Computed values

compound; symmetry; case; theory; remark; result
Al₂Ga₃InSb₆; Cm, #8; -; PBEsol; doubtful: the gap is so narrow that the bands may be crossed or inverted; theoretical lowest direct band-gap energy E_dir 0.107 eV
AgIn2AsS2; I-4m2; at 1 GPa; TASK; -; theoretical lowest direct band-gap energy E_dir 0.911 eV
Al₅GaP₆; C222, #21; -; HSE06; -; theoretical lowest direct band-gap energy E_dir 2.309 eV
Mg₅S₃SeTe; Imm2, #44; -; revPBE0+SOC; -; theoretical lowest direct band-gap energy E_dir 3.288 eV
Al₃AsInP₃; P3m1, #156; constrained to the GaAl₃P₃As lattice; HSE06; -; theoretical lowest direct band-gap energy E_dir 2.517 eV
CsKCd2As2; P4mm; on the lattice of RbKCd2As2; mTASK; -; theoretical lowest direct band-gap energy E_dir 1.184 eV
Au₂GeS₃; Cmc2₁, #36; -; HSE06; -; theoretical lowest direct band-gap energy E_dir 2.306 eV
CdGeLi₂S₂Te₂; Fmm2, #42; -; r2SCAN; -; theoretical lowest direct band-gap energy E_dir 0.786 eV
Pb2SnCl6; R-3m; on the lattice of Pb2SnBr6; HSE06; doubtful: a control may not isolate what it is meant to, or may not be quite as described; theoretical lowest direct band-gap energy E_dir 3.876 eV
Li2SrTe2; P-3m1; -; PBEsol; -; theoretical lowest direct band-gap energy E_dir 2.950 eV
GaLi₂O₄Sc; I4̄, #82; constrained to the Li₂GaAlO₄ lattice; TASK; -; theoretical lowest direct band-gap energy E_dir 6.875 eV
AgCdGeNaSe₄; I4̄, #82; +1% uniaxial strain parallel to [100]; HSE06; -; "theoretical lowest direct band-gap energy E_dir 1.825 eV; strain-induced change in total energy 0.227 meV atom⁻¹; longitudinal stress in uniaxial tension (+) or compression (−) 0.268 GPa"
CsCaCuSe2; Cmme; -; HSE06; -; theoretical lowest direct band-gap energy E_dir 3.260 eV
As₄Cs₃H₄Rb; P1, #1; under an applied pressure of 3 GPa; HSE06; -; theoretical lowest direct band-gap energy E_dir 1.129 eV
NOSb; Cc, #9; under biaxial strain of +1% in the (001) plane, other dimensions fixed; PBEsol; -; theoretical lowest direct band-gap energy E_dir 1.660 eV
MgPb₂Se₄Sn; C2/m, #12; under an applied pressure of 1 GPa; PBEsol; -; theoretical lowest direct band-gap energy E_dir 0.367 eV